First-principles data

At the r²SCAN+rVV10 on rescaled r²SCAN geometries level, I trapped at a vacancy of Hf in HfN [Fm-3m] (remark: not checked against measurements; the lowest interstitial has a host atom off its site, which may take a high barrier to reach; the small cell strains the interstitial, raising its energy) shows a log10 of the vacancies per host atom needed to trap half of the I (100 °C) of -97.2, a log10 of the vacancies per host atom needed to trap half of the I (400 °C) of -53.7 and a log10 of the vacancies per host atom needed to trap half of the I (800 °C) of -33.5.